| Compound | Symmetry | Case | Method | Remark | Result |
|---|---|---|---|---|---|
| cubic RhSi (rhodium silicide) | #198 | Rh_Si-V_Si pair | GGA-PBEsol | the same calculation in r2SCAN missed its lab check on diffusion in compounds | effective energy of formation of the defect at 300 °C, stoichiometric crystal 3.09 eV |
| NiAl | Pm-3m | Ni vacancy | RPBE | the same calculation in r2SCAN missed its lab check on diffusion in compounds | effective energy of formation of the defect at 300 °C, stoichiometric crystal 0.61 eV |
| cubic PdAl | #198 | Pd_Al-V_Al pair | RPBE | the same calculation in r2SCAN missed its lab check on diffusion in compounds | effective energy of formation of the defect at 300 °C, stoichiometric crystal 2.78 eV |
| tetragonal Hf$_2$Si (dihafnium silicide) | #140 | paired Hf and Si vacancies | RPBE | the same calculation in r2SCAN missed its lab check on diffusion in compounds | effective energy of formation of the defect at 300 °C, stoichiometric crystal 5.57 eV |
| cubic AuAl$_2$ (purple plague) | #225 | Al_Au-V_Au pair | r2SCAN meta-GGA | this method missed its lab check on diffusion in compounds | effective energy of formation of the defect at 300 °C, stoichiometric crystal 3.58 eV |
| orthorhombic Rh$_2$Si | #62 | Rh_Si-V_Si pair | r2SCAN meta-GGA | this method missed its lab check on diffusion in compounds | effective energy of formation of the defect at 300 °C, stoichiometric crystal 2.75 eV |
| YSi | Cmcm | Y on Si's site paired with one Si vacancy | GGA-PBEsol | the same calculation in r2SCAN missed its lab check on diffusion in compounds | effective energy of formation of the defect at 300 °C, stoichiometric crystal 5.40 eV |
| single Al vacancy on Al$_2$Lu(100) (C15 phase, Lu termination) | - | ideal bulk truncation, energetically most favorable termination | GGA-PBEsol | not checked against measurements; its lowest form is Lu vacancy plus Lu on Al's site; this ideal face wouldn't be stable in equilibrium | effective formation energy with chemical potentials set by the stoichiometric bulk crystal at 300 °C 0.42 eV |
| tetragonal Al$_3$Hf | #139 | V$_\text{Hf}$ center, D0_22 structure | GGA-PBEsol | the same calculation in r2SCAN missed its lab check on diffusion in compounds | effective energy of formation of the defect at 300 °C, stoichiometric crystal 1.96 eV |
| cubic PtAl$_2$ (platinum dialuminide) | #225 | V$_\text{Al}$ center | GGA-PBEsol | the same calculation in r2SCAN missed its lab check on diffusion in compounds | effective energy of formation of the defect at 300 °C, stoichiometric crystal 2.18 eV |
| Hf vacancy on the Al/Hf-terminated (001) surface of CrB-type HfAl | - | unreconstructed surface | GGA-PBEsol | not checked against measurements; its lowest form is Al vacancy plus Al on Hf's site; this ideal face wouldn't be stable in equilibrium | effective formation energy with chemical potentials set by the stoichiometric bulk crystal at 300 °C 0.70 eV |
| orthorhombic IrSi (iridium monosilicide) | #62 | Ir$_\text{i}$ center | RPBE | not checked against measurements; the perfect crystal would probably distort at 0 K; the crystal distorts easily, so it may depend on the cell; may not be converged with the cell's size | effective energy of formation of the defect at 300 °C, stoichiometric crystal 1.80 eV |
| Al vacancy on Al-terminated D023 Al3Zr(001) | - | ideal bulk truncation, energetically most favorable termination | GGA-PBEsol | not checked against measurements; this ideal face wouldn't be stable in equilibrium | effective formation energy with chemical potentials set by the stoichiometric bulk crystal at 300 °C 0.43 eV |
| V adatom on the Si/V-terminated C40-VSi$_2$(11$\bar{2}$0) surface | - | ideal bulk truncation, energetically most favorable termination | RPBE | not checked against measurements; its lowest form is V on Si's site plus Si adatom; uses lower magnetic states in which it wasn't relaxed; this ideal face wouldn't be stable in equilibrium | effective formation energy with chemical potentials set by the stoichiometric bulk crystal at 300 °C 1.12 eV |
| Ru2Al3 | I4/mmm | Ru vacancy | r2SCAN meta-GGA | this method missed its lab check on diffusion in compounds; uses lower magnetic states in which it wasn't relaxed | effective energy of formation of the defect at 300 °C, stoichiometric crystal 2.09 eV |
| cubic RhAl (rhodium aluminide) | #221 | Rh_Al-V_Al pair | RPBE | the same calculation in r2SCAN missed its lab check on diffusion in compounds | effective energy of formation of the defect at 300 °C, stoichiometric crystal 3.23 eV |